Simulation summary

When As2K2S6Sn (P-3) is calculated with RPBE, the effective mass of electrons is 0.55 mₑ. When an atomically thin sheet of ordered InTe0.5Se0.5 (R3m) (layer number N = 1) is calculated with r2SCAN+D3(BJ), the cleavage energy is 0.25 J/m^2. When AgCo(11-20) (P-6m2) (6.6 Å thick) is calculated with LDA, the theoretical band gap Eg is 0.00 eV. When a neutral Te vacancy (next to 3 Ge and 3 Sb) in a sheet of GeSb2SeTe3 (28-atom cell) is calculated with r²SCAN (remark: doubtful), the E_vac − E_VBM is 5.99 eV. When an atomically thin sheet of AsPS3 (P21/c) (layer count 4) is calculated with PBE+D3(BJ), the E_vac − E_CBM is 3.93 eV. When P substituting for Se in a sheet of HfSe2 (12.5% P substitution) is calculated with PBEsol, the vacuum work function is 5.46 eV. We ran PET-OMat-S (machine-learned potential) on the (11-20) surface of AlB2 (P6/mmm) (7.5 Å film) and found that its specific surface energy is 2.06 J/m^2. We ran PBEsol on B2 TiRu (Pm-3m) and found that its near-Fermi-level density of states (DOS, window half-width ≈ 0.4 eV) is 0.293 states/eV per atom. When cubic GaN(110) (9.6 Å thick) is calculated with vdW-DF, the E_vac − E_VBM is 5.82 eV. Experimentally, GaN (P63mc) has an ionisation energy of 7.5 eV (p-type; sum of electron affinity and band gap). When B8NbTaTi2 (Pmmm) is calculated with PBEsol, the near-Fermi-level density of states (DOS, window half-width ≈ 0.4 eV) is 0.240 states/eV per atom. When Br substituting for Se in pyrite-type Se2Zn (Pa-3) (on 1 of 16 sublattice sites) is calculated with PBEsol, the unit cell dimension a is 6.262 angstrom, the average distance from the dopant site to its 4 nearest neighbors is 2.719 angstrom and the ΔV_atom/V_atom is 0.865 %. We ran PBE+D3(BJ) on a neutral Li interstitial in W3MoS6Se2 (P3m1) (36-atom cell) and found that its maximum displacement of a host atom from its unrelaxed position is 0.138 angstrom. We ran PBE on CNbTi (P3m1) and found that its formation enthalpy is -0.59 eV per atom. We ran PBE on a (11-20)-oriented film of N2ScY (thickness t ≈ 8 Å) and found that its E_vac − E_VBM is 2.70 eV. We ran PBE on Au2Na2SeTe(010) (Amm2) (7.0 Å thick) and found that its E_vac − E_CBM is 3.74 eV. When ordered GaP0.6As0.4(11-20) (R3m) (7.9 Å thick) is calculated with HSE03, the E_vac − E_CBM is 3.86 eV. We ran PBE on ordered NbAs0.5P0.5(010) (Pc) (14.3 Å thick) (remark: doubtful: it includes the strain energy of another functional's geometry) and found that its specific surface energy is 1.81 J/m^2. When O8Sn3Zr (R-3) is calculated with rigid-ion Morse (force field) (remark: doubtful: the cell and its end members may not have kept one structure), the energy relative to the composition-weighted average of SnO2 and ZrO2 in their Pa-3 forms is -6.574 meV/atom. When HfWSn2Si4O16 (P-4m2) is calculated with PBE, the near-Fermi-level density of states (DOS, window half-width ≈ 0.4 eV) is 0.215 states/eV per atom and the energy relative to the composition-weighted average of HfSnSi2O8 and WSnSi2O8 in their I-4m2 forms is 3.533 meV/atom. We ran MACE-MPA-0 (machine-learned potential) on a neutral O vacancy (site 3 of 4) in BaSrSb4O12 (P2/m) (36-atom cell, from the pure elements) and found that its energy of formation is 4.08 eV. When CdMn2S4 (Fd-3m) is calculated with PW91 (remark: not the ground state), the net magnetization is 1.14 μB/atom. We ran PBE+D3(BJ) on As7Sb (Pm) and found that its unit cell dimension a is 6.666 angstrom, its length of lattice vector b is 3.859 angstrom and its lattice parameter c is 7.201 angstrom. When cotunnite-type CaH2(010) (Pnma) (8.8 Å thick) is calculated with r²SCAN, the E_vac − E_VBM is 4.69 eV. When ordered Ta0.5Nb0.5N(11-20) (P-6m2) (6.0 Å thick) is calculated with PBE, the vacuum work function is 3.90 eV.